Computed values

Formula  Space group  Method  Result
TiAs  P63/mmc  DFT (r2SCAN)  DOS at the Fermi level 0.47 per eV per atom
La3MgCu2  P4/mmm, No. 123  DFT (r2SCAN)  mean atoms-in-molecules (AIM) basin volume for La 26.8 Å^3; mean atoms-in-molecules (AIM) basin volume for Mg 29.1 Å^3; mean atoms-in-molecules (AIM) basin volume for Cu 25.3 Å^3
Tb5Sb3  P6_3/mcm, No. 193  r²SCAN+rVV10  shear modulus G 42.6 GPa; Young's modulus of elasticity 107 GPa; ν 0.26; theoretical density 8.82 g/cm3; bulk modulus 73.7 GPa; elastic anisotropy index Aᵁ 0.09
HfNb2Al2  P4/mbm, No. 127  DFT (r2SCAN)  worst-axis resistivity scaling figure of merit ρ0 × λ 33.8 ×10⁻¹⁶ Ω m²